DFT results

compound & space group & functional & ΔE$_{f}$ [eV per atom] \\
\hline
orthorhombic Cd$_{3}$Be$_{2}$S$_{5}$ (cadmium beryllium sulfide) & Imm2 & PET-OMat-S (machine-learned potential) & -0.75 \\